Sr2ZnO2Br2 (C2/m), +1% biaxial strain in the (100) plane, other dimensions held / r2SCAN / computed E_g (direct) 4.358 eV
Ge₃SeS₅ (P3m1) / r²SCAN+D3(BJ) / computed E_g (direct) 0.909 eV